{"formula": "W-site Fe paired with a neighbouring Se vacancy in free-standing ML 2H-WSe2", "xc": "rev-vdW-DF2", "remark": "its spin or shape changed in this method; a lower bound, as the guest's own compounds aren't counted; not checked against measurements", "formation energy when neutral (W-rich, with Fe from bcc Fe) [eV]": 3.04, "formation energy when neutral (Se-rich, with Fe from bcc Fe) [eV]": 2.30}